CaCdAl8O14 (C2) by r2SCAN → average distance from Ca to its 5 nearest neighbors 2.324 Å, average distance from Cd to its 5 nearest neighbors 2.304 Å